Simulation summary

substitutional B at a top-layer Si site of the Si-terminated tetragonal WSi2(112) surface, B relaxes off the site by rev-vdW-DF2 (remark: this method missed its lab check on pure metals) => substitutional impurity formation energy (μ_B set by gaseous BH3 minus 3/2 H2, μ_Si by bulk solid Si) -0.39 eV, E_seg (vs. equivalent site 4.4 Å deep, negative when this site is preferred) -0.97 eV
substitutional Zn at a top-layer Si site of the Si-terminated tetragonal MoSi2(112) surface by RPBE on rescaled rev-vdW-DF2 geometries (remark: the same calculation in rev-vdW-DF2 missed its lab check on pure metals) => substitution energy E_sub (Zn on the Si site, elemental solid reference states) 0.05 eV, E_seg (vs. equivalent site 4.4 Å deep, negative when this site is preferred) -1.20 eV
stepped Ir(211) slab with one I-for-Ir substitution in its topmost atomic plane, I relaxes off the site by rev-vdW-DF2 (remark: this method missed its lab check on pure metals; metastable, as the impurity lies lower away from the site) => I_Ir defect formation energy with chemical potentials fixed by gas-phase HI minus ½ H2 for I and the elemental solid for Ir -1.89 eV, E_seg (vs. equivalent site 4.6 Å deep, negative when this site is preferred) -6.31 eV
substitutional Cl on one Si site 4.2 Å below the Si-terminated TaSi2(10-12) surface by RPBE on rescaled rev-vdW-DF2 geometries (remark: the same calculation in rev-vdW-DF2 missed its lab check on pure metals) => Cl_Si defect formation energy with chemical potentials fixed by gas-phase HCl minus ½ H2 for Cl and the elemental solid for Si 3.92 eV
substitutional Ge at the Sc site 0.2 Å below the Al/Sc-terminated Al3Sc(111) surface by rev-vdW-DF2 (remark: this method missed its lab check on pure metals) => substitution energy E_sub (Ge on the Sc site, elemental solid reference states) 1.93 eV, E_seg (vs. equivalent site 4.9 Å deep, negative when this site is preferred) -1.04 eV
Mo in place of one Al atom 2.1 Å below the Al/Ni-terminated NiAl(110) surface by BEEF-vdW on rescaled rev-vdW-DF2 geometries (remark: the same calculation in rev-vdW-DF2 missed its lab check on pure metals) => substitution energy E_sub (Mo on the Al site, elemental solid reference states) 1.97 eV, E_seg (vs. equivalent site 4.2 Å deep, negative when this site is preferred) -0.36 eV
W in place of one Pd atom 2.3 Å below the Pd(111) surface by rev-vdW-DF2 (remark: this method missed its lab check on pure metals) => substitution energy E_sub (W on the Pd site, elemental solid reference states) -1.66 eV, E_seg (vs. equivalent site 4.5 Å deep, negative when this site is preferred) -0.20 eV
substitutional molybdenum on an tantalum site in a-Ta75Si25, mean over sites by PBEsol on r2SCAN geometries (remark: not checked against measurements; a learned potential made the glass) => site-substitution energy against elemental bulk Mo and Ta -0.14 eV
Mo in place of one N atom 2.1 Å below the TiN(100) surface by RPBE on rescaled rev-vdW-DF2 geometries (remark: the same calculation in rev-vdW-DF2 missed its lab check on pure metals; metastable, as a structure with a displaced host atom lies over 1 eV lower) => substitution energy (Mo taken from solid Mo, N returned to gaseous NH3 minus 3/2 H2) 9.38 eV, E_seg (vs. equivalent site 4.3 Å deep, negative when this site is preferred) 0.36 eV
substitutional rhodium on an tungsten site in a-W50Si20N30, mean over sites by r2SCAN (remark: not checked against measurements; a learned potential made the glass) => site-substitution energy against elemental bulk Rh and W 0.15 eV
Ru in place of one Co atom 2.1 Å below the Al/Co-terminated CoAl(110) surface by r2SCAN+rVV10 on rescaled rev-vdW-DF2 geometries (remark: the same calculation in rev-vdW-DF2 missed its lab check on pure metals; the slab may have a lower magnetic state) => substitution energy of Ru for Co relative to solid Ru and ferromagnetic bulk Co -0.20 eV, E_seg (vs. equivalent site 4.1 Å deep, negative when this site is preferred) 0.13 eV
γ-TiAl(110) slab with one C-for-Al substitution in the top atomic layer of its Al-terminated surface, indices of the four-atom cell, C relaxes off the site by r2SCAN+rVV10 on rescaled rev-vdW-DF2 geometries (remark: the same calculation in rev-vdW-DF2 missed its lab check on pure metals; the slab may have a lower magnetic state) => substitution energy of C for Al (C referenced to gas-phase CH4 minus 2 H2, Al to solid Al) 2.55 eV, E_seg (vs. equivalent site 5.5 Å deep, negative when this site is preferred) -0.90 eV
single P-for-Ti substitution 1.3 Å deep in the Si-terminated C49-TiSi2(021) slab, axes a < c < b, P relaxes off the site by r2SCAN+rVV10 on rescaled rev-vdW-DF2 geometries (remark: the same calculation in rev-vdW-DF2 missed its lab check on pure metals; the real surface would probably be partly covered by its own adatoms; metastable, as the impurity lies lower away from the site) => substitutional impurity formation energy (μ_P set by gaseous PH3 minus 3/2 H2, μ_Ti by bulk solid Ti) 2.45 eV
substitutional O on one Al site 4.7 Å below the Al-terminated θ-CuAl2(001) surface, O relaxes off the site by r2SCAN+rVV10 on rescaled rev-vdW-DF2 geometries (remark: the same calculation in rev-vdW-DF2 missed its lab check on pure metals) => substitution energy ΔE_sub (O reservoir: H2O gas minus H2, Al reservoir: solid Al) -0.57 eV
substitutional C on one Al site 4.0 Å below the Al-terminated Al3Ti(110) surface, C relaxes off the site by RPBE on rescaled rev-vdW-DF2 geometries (remark: the same calculation in rev-vdW-DF2 missed its lab check on pure metals) => substitution energy of C for Al (C referenced to gas-phase CH4 minus 2 H2, Al to solid Al) 3.51 eV
substitutional aluminum on an niobium site in a-Ni60Nb40, mean over sites by PBEsol on r2SCAN geometries (remark: not checked against measurements; a learned potential made the glass; only 2 sites gave a value) => site-substitution energy against elemental bulk Al and Nb -0.52 eV
single Br_Al defect in the first atomic layer of RuAl(110) (Al/Ru termination), Br relaxes off the site by RPBE on rescaled rev-vdW-DF2 geometries (remark: the same calculation in rev-vdW-DF2 missed its lab check on pure metals) => Br_Al defect formation energy with chemical potentials fixed by gas-phase HBr minus ½ H2 for Br and the elemental solid for Al 1.48 eV, E_seg (vs. equivalent site 4.2 Å deep, negative when this site is preferred) -3.54 eV
substitutional Ag at the Ru site 0.2 Å below the Ru/Si-terminated (110) surface of CsCl-type RuSi by rev-vdW-DF2 (remark: this method missed its lab check on pure metals) => substitution energy E_sub (Ag on the Ru site, elemental solid reference states) 1.03 eV
substitutional In on the Si site 0.6 Å below the Ni-terminated δ-Ni2Si(100) surface, axes b < a < c, In relaxes off the site by r2SCAN+rVV10 on rescaled rev-vdW-DF2 geometries (remark: the same calculation in rev-vdW-DF2 missed its lab check on pure metals; the clean slab may be magnetic; run without spin, though it may be magnetic) => substitutional impurity formation energy (μ_In set by gaseous InH3 minus 3/2 H2, μ_Si by bulk solid Si) -1.03 eV
tin substituting for a single rhodium atom 3.3 Å beneath the silicon-terminated (011) surface of RhSi in the MnP structure, axes b < a < c by RPBE on rescaled rev-vdW-DF2 geometries (remark: the same calculation in rev-vdW-DF2 missed its lab check on pure metals; a whole plane shifted sideways, so it may depend on the slab's size) => substitution energy E_sub (Sn from solid α-Sn, Rh to solid Rh) 2.99 eV
substitutional P at the Si site 1.6 Å below the Ni/Si-terminated NiSi(010) surface, axes b < a < c by RPBE on rescaled rev-vdW-DF2 geometries (remark: the same calculation in rev-vdW-DF2 missed its lab check on pure metals) => substitutional impurity formation energy (μ_P set by gaseous PH3 minus 3/2 H2, μ_Si by bulk solid Si) 0.19 eV, E_seg (vs. equivalent site 5.0 Å deep, negative when this site is preferred) -0.11 eV
substitutional B at the Ti site 5.1 Å below the Si/Ti-terminated Ti5Si3(0001) surface, B relaxes off the site by r2SCAN+rVV10 on rescaled rev-vdW-DF2 geometries (remark: the same calculation in rev-vdW-DF2 missed its lab check on pure metals; the slab may have a lower magnetic state) => substitutional impurity formation energy (μ_B set by gaseous BH3 minus 3/2 H2, μ_Ti by bulk solid Ti) 2.32 eV
substitutional boron on an tungsten site in a-W2N, mean over sites by RPBE on r2SCAN geometries (remark: not checked against measurements; a learned potential made the glass) => site-substitution energy against elemental bulk B and W 0.28 eV
substitutional titanium on an tantalum site in a-TaC, mean over sites by RPBE on r2SCAN geometries (remark: not checked against measurements; a learned potential made the glass) => site-substitution energy against elemental bulk Ti and Ta -0.47 eV
N in place of one Ru atom 2.3 Å below the Ru(10-11) surface, N relaxes off the site by BEEF-vdW on rescaled rev-vdW-DF2 geometries (remark: the same calculation in rev-vdW-DF2 missed its lab check on pure metals) => substitutional impurity formation energy (μ_N set by gaseous NH3 minus 3/2 H2, μ_Ru by bulk solid Ru) 3.76 eV, E_seg (vs. equivalent site 4.4 Å deep, negative when this site is preferred) -0.41 eV
Ni_Co defect 3.8 Å beneath the Co/Si-terminated (110) surface of CoSi2 by rev-vdW-DF2 (remark: this method missed its lab check on pure metals) => substitution energy (Ni taken from ferromagnetic solid Ni, Co returned to ferromagnetic solid Co) 0.04 eV
Cl_Co defect 4.3 Å beneath the Co/Si-terminated (100) surface of CoSi by RPBE on rescaled rev-vdW-DF2 geometries (remark: the same calculation in rev-vdW-DF2 missed its lab check on pure metals; the clean slab may be magnetic; metastable, as a structure with a displaced host atom lies lower) => formation energy of substitutional Cl on the Co site, with μ_Cl from gas-phase HCl − ½ H2 and μ_Co from ferromagnetic bulk Co 6.95 eV
one C atom filling a single Si vacancy 5.4 Å beneath the Sc-terminated (010) facet of ScSi, axes c < a < b by r2SCAN+rVV10 on rescaled rev-vdW-DF2 geometries (remark: the same calculation in rev-vdW-DF2 missed its lab check on pure metals; run without spin, though it may be magnetic) => substitution energy of C for Si (C referenced to gas-phase CH4 minus 2 H2, Si to solid Si) 3.49 eV
Ti on Ta's site in amorphous Ta50C25N25, mean over sites by RPBE on r2SCAN geometries (remark: not checked against measurements; a learned potential made the glass) => site-substitution energy against elemental bulk Ti and Ta -0.76 eV
Si substituting for one Mo atom at a depth of 4.4 Å in Mo(110) by r2SCAN+rVV10 on rescaled rev-vdW-DF2 geometries (remark: the same calculation in rev-vdW-DF2 missed its lab check on pure metals) => substitution energy E_sub (Si on the Mo site, elemental solid reference states) -0.49 eV
substitutional H at the Ir site 0.3 Å below the Al/Ir-terminated IrAl(110) surface, H sits at the side of the vacancy, whose formation is included by r2SCAN+rVV10 on rescaled rev-vdW-DF2 geometries (remark: the same calculation in rev-vdW-DF2 missed its lab check on pure metals) => substitution energy (H taken from gaseous ½ H2, Ir returned to solid Ir) 0.88 eV, E_seg (vs. equivalent site 4.4 Å deep, negative when this site is preferred) -1.17 eV
Sb in place of one Si atom 4.5 Å below the Si-terminated IrSi(011) surface, axes b < a < c by rev-vdW-DF2 (remark: this method missed its lab check on pure metals; a whole plane shifted sideways, so it may depend on the slab's size) => substitutional impurity formation energy (μ_Sb set by gaseous SbH3 minus 3/2 H2, μ_Si by bulk solid Si) -0.09 eV